* luzonite Ga3AlAs4 (P-43m), In on Al's site, an ordered alloy: HSE06 sole stable charge state 0.00 e
* ordered Hf0.5Zr0.5O2 (#7), complex of a substitutional Al impurity at the Zr site and a substitutional C impurity at the O site, polar orthorhombic phase, Hf and Zr in alternate (001) planes, charge +3, at a 3-fold site of O, C1 symmetry, local vibrational mode: the 2nd highest of 3, an asymmetric O-C-O stretch: PBEsol at r2SCAN's lattice (remark: its lab check passed, but had no case like this) wave number within the harmonic approximation 1261 cm^-1